Fe5Pt3 (I4/mmm) by BLYP (remark: doubtful: it includes the strain energy of another functional's geometry) -> enthalpy of formation -0.13 eV per atom
Li2HgGeTe2S2 (C2) by PET-OMAD-S+D3(BJ) (machine-learned potential) -> enthalpy of formation -0.58 eV per atom
Rh<sub>3</sub>CuZn<sub>4</sub> (Cmcm) by r2SCAN -> enthalpy of formation -0.41 eV per atom
Mg<sub>5</sub>RhCu (P4/mmm) by PBEsol -> enthalpy of formation -0.11 eV per atom
Cd<sub>2</sub>CoHgTe<sub>4</sub> (Pmm2) by r2SCAN -> enthalpy of formation -0.32 eV per atom
Pd<sub>8</sub>Ge<sub>2</sub>Bi (C2/m) by PBEsol -> enthalpy of formation -0.41 eV per atom
YAlB<sub>2</sub>O<sub>6</sub> (R-3) by HSE06 -> enthalpy of formation -3.09 eV per atom
In<sub>2</sub>AsAl<sub>2</sub>P<sub>5</sub> (I-4m2) by optB86b-vdW (remark: doubtful: it includes the strain energy of another functional's geometry) -> enthalpy of formation -0.20 eV per atom
Ni2CuTe6 (C2/m) by rVV10 -> enthalpy of formation -0.11 eV per atom
Mg<sub>4</sub>Zn<sub>3</sub>O<sub>7</sub> (R-3m) by r2SCAN -> enthalpy of formation -2.40 eV per atom
NaGeP (R3m) by PET-OMat-S (machine-learned potential) -> enthalpy of formation -0.30 eV per atom
Fe4IrCoSi2 (P-4m2) by r2SCAN -> enthalpy of formation -0.35 eV per atom